Formula  Space group  Theory  Remark  E_pl of the lowest plasmon mode (best-conducting or average polarization) [eV]
SrMgSn₃  No. 107  r²SCAN, for the best-conducting or the mean polarisation  -  11.87
ThSi2-type BaGe₂  No. 141  r²SCAN, for the best-conducting or the mean polarisation  above a zero of ε1 at 0.59 eV that is too damped to count  11.73
Ca3Ni4As4  P-6m2  r²SCAN, for the best-conducting or the mean polarisation  above a zero of ε1 at 3.53 eV that is too damped to count  14.80
Ba₂Mg₁₇  No. 166  r²SCAN, for the best-conducting or the mean polarisation  -  9.99
ordered Mg₀.₆₂₅Hg₀.₃₇₅  No. 193  r²SCAN, for the best-conducting or the mean polarisation  -  10.52
BaIn₆  No. 65  r²SCAN, for the best-conducting or the mean polarisation  -  10.44
B2 MgAu  No. 221  r²SCAN, for the best-conducting or the mean polarisation  above a zero of ε1 at 5.36 eV that is too damped to count  7.66
K₄Li₅Au  No. 139  r²SCAN, for the best-conducting or the mean polarisation  -  4.23